DFT results

DD-PBE0 on HSE06 geometries gives a pair made of a missing O atom and a Ga dopant on an Al site in sapphire (Al2O3) (charge +1, spin 1/2, about C1 symmetry, nucleus: O with 3 Al at 1.84 to 1.97 Å and 1 Ga at 1.90 Å, 1.9 Å from the atom with the most spin) (remark: this charge is never the stable one) an isotropic ¹⁷O HFCC of -19.8 MHz, a ¹⁷O dipolar hyperfine coupling T (A∥ = a_iso + 2T) of -5.34 MHz, an oxygen-17 quadrupole coupling constant (QCC) of 2.94 MHz and an integrated spin magnetization in the atom's Voronoi volume of 0.031 electrons.
r2SCAN on HSE06 geometries gives a pair made of the Li interstitial and a Mg dopant on a Hf site in monoclinic HfO2 (charge 0, spin 1/2, about C1 symmetry, nucleus: O with 1 Li at 2.18 Å, 2 Hf at 2.18 to 2.25 Å and 1 Mg at 2.26 Å, with the most spin) (remark: this charge is never the stable one; in a test radical the isotropic part was over 25% off the all-electron value) an isotropic ¹⁷O HFCC of -83.4 MHz and a ¹⁷O dipolar hyperfine coupling T (A∥ = a_iso + 2T) of -107 MHz.